Calculated properties

formula  space group  method  remark  ΔH_mix relative to AlN (P63mc) and GaN (P63mc) [meV atom⁻¹]
ordered Al0.75Ga0.25N  P3m1, #156  GGA-PBE  doubtful: it includes the strain energy of another functional's geometry  6.635